{"compound": "CaMgGa2Al", "space_group": "I-4m2, No. 119", "method": "MS1", "average DOS within approximately ±0.2 eV of the Fermi level [states/eV per atom]": 0.235}